Compound & Case & Functional & Remark & Result \\
\hline
ZrN (100) surface, bare before adsorption, with 1.2 × 10¹⁴ Br atoms/cm² adsorbed & surface unit cell of 0.84 nm² & r²SCAN+rVV10 & from a provisional projection & ⟨ICOHP⟩ of Br–Zr bonds, added Br bound to 1 Zr -3.77 eV; average Br–Zr ICOBI of added Br atoms coordinated to 1 Zr 0.66 \\
hydroxylated monoclinic ZrO$_2$ (001) slab, 7.5 bridging OH per nm², 1.9 OH per nm² replaced by Br & surface unit cell of 1.07 nm² & r²SCAN+rVV10 & from a provisional projection & ⟨ICOHP⟩ of Br–Zr bonds, added Br bound to 2 Zr -2.30 eV; average Br–Zr ICOBI of added Br atoms coordinated to 2 Zr 0.43 \\